## Si4O5N2 in the amorphous state, one CO molecule, at the bottleneck of one simulation cell, within a ring of 6 Si, 1 N and 5 O, centered 1.98 Å from the nearest atom of the unperturbed glass, shortest contact C···O 2.39 Å
PBE0-D3(BJ) on r2SCAN+rVV10 geometries results
remark: not checked against measurements; a learned potential made the glass; for the intact gas, which may also react with the glass; a lower site may be missing
energy barrier for diffusion along the easiest path through the glass (highest point minus lowest-energy site): 1.94 eV

## pristine Mo(110), reaction WF6 → WF5* + F*, supercell area of 1.12 nm²
r2SCAN+rVV10 results
remark: this method missed its lab check on barriers; a higher saddle may lie on the way; a lower path may exist
apparent barrier (transition state vs. separated reactants): -2.17 eV